| Compound | Symmetry | Method | Reflection dip wavelength λ$_{dip}$ [nm] | Reflectance R(λ$_{dip}$) [%] |
|---|---|---|---|---|
| Zr$_3$Ir$_2$Zn | P4/mmm | r²SCAN | 410 | 40 |
| Y$_8$C$_3$O | R$\bar{3}$m | r²SCAN+rVV10 | 510 | 26 |